{"formula": "amorphous InGaZnO4 of low density (4.75 g/cm³)", "case": "O atom (bonded to 2 Ga; to 2 Ga and 1 Zn without the defect; 2.90 Å from the defect) at interstitial H (charge +1; as a hydroxyl; nearest metals Zn at 2.4 Å, Ga at 2.5 Å, Zn at 2.7 Å, Zn at 3.3 Å and Zn at 3.3 Å)", "xc": "HSE06 on r²SCAN geometries", "remark": "such values missed their lab check; a learned potential made the glass; includes a lasting rearrangement of the glass; the sign means little, as η is near 1", "¹⁷O C_Q [MHz]": 5.81}
{"formula": "a-InGaZnO (In:Ga:Zn = 1:2:1)", "case": "O atom (bonded to 2 In and 1 Ga; 3.34 Å from the defect) at interstitial H (charge -1; as a hydroxyl; nearest metals Ga at 2.4 Å, In at 2.5 Å, Ga at 3.0 Å, In at 3.3 Å and Ga at 3.3 Å)", "xc": "r2SCAN", "remark": "such values missed their lab check; a learned potential made the glass; metals trap two of the electrons, and in HSE06 such forms are almost never as stable as charge +1; includes a lasting rearrangement of the glass; the sign means little, as η is near 1", "¹⁷O C_Q [MHz]": -2.88, "EFG asymmetry parameter η": 1}